DFT results

crystal	case	functional	remark	result
Si(111) terminated with one F per outermost Si atom	etch step (*Si)3Si• + Br2(g) → (*Si)3SiBr + Br(g) (the dangling bond taking Br from Br2), cell area 1.15 nm²	RPBE//r²SCAN+rVV10	not checked against measurements	desorption energy (E_des) of the gas-phase product 0.03 eV
a-SiO₂ surface with OH coverage of 4.1 nm⁻²	etch step (*O)SiCl3 + HF(g) → *OH + SiCl3F(g) (HF breaking the last Si-O back bond; once the site has reacted with 2 HCl), Si site with initial bond lengths Si-O 1.61 Å and Si-Cl 2.01, 2.03, 2.04 Å, breaking the 1.61 Å bond, 1.45 nm² cell	HSE06-D3(BJ)//r²SCAN+rVV10	not checked against measurements; a better way to the gas may need less; one patch of a glass that a learned potential made; one site of one small amorphous model; the surface is metastable, as it has a lower form	desorption energy of the gas-phase product 0.34 eV
a-Si₃N₄ (4.3 F nm⁻², 4.3 NH nm⁻²)	etch step (*N)3SiF + HF(g) + H2O(g) → (*N)2SiF2 + *NH + H2O(g) (HF breaking the Si-N back bond, with H2O as the proton's relay), Si site with initial bond lengths Si-F 1.58 Å and Si-N 1.73, 1.77, 1.80 Å, breaking the 1.77 Å bond, 1.16 nm² cell	RPBE//r²SCAN+rVV10	not checked against measurements; a better way to the gas may need less; its edge-sharing tetrahedra may be unusually reactive; one patch of a glass that a learned potential made; one site of one small amorphous model; the surface is metastable, as it has a lower form	desorption energy of the gas-phase product 0.13 eV